First-principles data

An interstitial F atom neighboring substitutional Se in Si (charge 0, C1 but nearly Cs symmetry, local vibrational mode: the only one, mainly a stretch of Si-F) was studied in RPBE at r2SCAN's lattice, where its ω_harm (64-site cell, 1 k-point) equals 770 cm-1.